formula	space group	system	method	remark	result
La2Pt3AuAl4	P-4m2	-	r2SCAN	-	EFG V_zz (Au) 1.93 ×10²¹ V/m²; EFG asymmetry parameter η at the Au site 0.00
K5V3Cl12	P-62m	-	r2SCAN	-	spin-wave exchange stiffness D 11 meV Å²; exchange stiffness parameter 0.07 pJ/m
silicon (Si)	-	tungsten interstitial defect	DD-RSH-CAM	-	zero-phonon line energy E_ZPL for capture of an electron by the defect with charge +1 0.69 eV; d_FC (electron capture, initial charge state +1) 0.10 eV; photoluminescence peak energy for radiative recombination of a conduction-band electron with the defect in charge state +1 0.59 eV; emission linewidth at 300 K for electron capture by the +1 charge state 0.18 eV
La3AgSiS7	P6_3	negative charge carriers (e⁻)	HSE06 + spin-orbit coupling	-	thermoelectric power (TEP) at 300 K with doping of 1e+21 per cubic centimetre -16 μV/K
MgCoFeO4	P4_122	-	r2SCAN+U	-	net magnetic moment μ 0.00 μB per atom
57R-silicon carbide	R3m	negative charge carriers (e⁻)	HSE06 + spin-orbit coupling	-	thermoelectric power (TEP) at 900 K with doping of 1e+18 per cubic centimetre -606 μV/K; thermoelectric power (TEP) at 900 K with doping of 1e+19 per cubic centimetre -409 μV/K; thermoelectric power (TEP) at 900 K with doping of 1e+20 per cubic centimetre -228 μV/K; thermoelectric power (TEP) at 900 K with doping of 1e+21 per cubic centimetre -100 μV/K
digallium tritelluride (Ga2Te3)	Cc	substitutional manganese impurity at the gallium site, 4a (0, 0.09, 0), allowed μ_i giving the lowest defect ΔH_f	r2SCAN+rVV10 with HSE06 band edges	further charges may be stable	defect formation energy ΔH_D,q (q = 0, E_F = E_V) 0.78 eV; defect formation energy ΔH_D,q (q = -1, E_F = E_V) 0.78 eV
amorphous TiZrSi (atomic ratio Ti:Zr:Si = 43:30:27)	-	-	r2SCAN	a learned potential made the glass; the density missed its lab check	mean coordination by solid-angle shells 11.883; mean bond length by solid-angle shells 2.942 Å
Pd6B	Fddd	-	r2SCAN	-	unscreened plasma energy (minimum over polarisation directions) 5.27 eV; lowest volume plasmon energy E_p 22.99 eV
MgBeS2	I-42d	interstitial magnesium, in the growth environment that most promotes this defect	r2SCAN with HSE06 band edges	further charges may be stable	energy of defect formation with the Fermi level at the gap centre 1.80 eV
Ni3Pt4	R3	-	r2SCAN + spin-orbit coupling	-	nickel orbital moment m_orb for the [0.01 0.02 1] spin direction 0.018 μ_B; nickel orbital moment m_orb for the [1 −0.24 0.01] spin direction 0.014 μ_B
Mg2ZnO3	Cmc2_1	substitutional vanadium impurity at the magnesium site, in the growth environment that most promotes this defect	r2SCAN with HSE06 band edges	further charges may be stable	defect formation energy ΔH_D,q (q = +3, E_F = E_V) -5.94 eV; defect formation energy ΔH_D,q (q = +2, E_F = E_V) -4.79 eV; defect formation energy ΔH_D,q (q = +1, E_F = E_V) -2.67 eV